Computed values

When the reaction O-H* + SiMe3(OMe) + NH3 → O-SiMe3* + MeOH + NH3 (first ligand exchange) on silanol-terminated SiO₂(101) in the α-cristobalite structure, α_OH = 4.9 OH/nm² (single silanols only) (1.63 nm² supercell) is calculated with r²SCAN+rVV10 (remark: the saddle covers only a later part of the step), the zero-point correction to the activation barrier (from the adsorbed state) is -0.05 eV and the zero-point correction to the transition-state energy (relative to the separated reactants) is 0.06 eV. We ran r²SCAN+rVV10 on the reaction Si2H6(g) → Si2H5* + H* (dissociative adsorption) at two neighbouring rebonded atoms at a step's foot (bare Si and bare Si) on clean vicinal Si(001)-2×1 with rebonded SB steps (4.73 nm² supercell) (remark: other bonds change too; the steps were kept buckled, though a level form with spins is lower in some methods) and found that its zero-point correction to the activation barrier (from the adsorbed state) is -0.04 eV and its zero-point correction to the adsorption energy before reaction is 0.02 eV. We ran r²SCAN+rVV10 on the reaction F* + H* → HF(g) (recombinative desorption) at neighbouring atoms of two dimers in one row (Ge-F and Ge-H) on Si(001)-(2×1), bare except at the reaction site (2.36 nm² supercell) and found that its zero-point correction to the activation barrier is -0.09 eV.